At the HSE06 (relaxed in HSE06) level, fluorine interstitial in melt-quenched amorphous InGaZnO4 (3 K/ps) (site where it relaxes to a fluoride ion in charge state -1, F coordinated to two Ga atoms at 2.00 and 2.05 Å, E_F at the CBM, relative to ½F2) (remark: a learned potential made the glass; not checked against measurements; one site in one model) shows an E^f (q = -1) of -2.88 eV.
At the optB88-vdW//rev-vdW-DF2 level, CH3C(O)CHC(CH2)O adsorbed on Ru(0001) precovered with 15.7 Si per nm² (1.59 nm² cell) (remark: the same calculation in rev-vdW-DF2 missed its lab check on clean surfaces; the search may have missed a lower arrangement of the layer) shows a ΔE_form with CH4, H2O and H2 gases as the energy reference of 3.17 eV.
At the optB88-vdW//rev-vdW-DF2 level, the CCCHO/Mo(111) adsorption system (remark: the same calculation in rev-vdW-DF2 missed its lab check) shows a ΔE_form with CH4, H2O and H2 gases as the energy reference of 2.28 eV.